DFT results

According to rev-vdW-DF2, Mo(NMe2)4 adsorbed on TiN(111), with a full layer of O in the places of the next N (coverage 1.08 per nm², intact) (remark: an idealized termination; a bond of the surface opens) has a shortest bond from adsorbate N to surface Ti of 2.07 Å.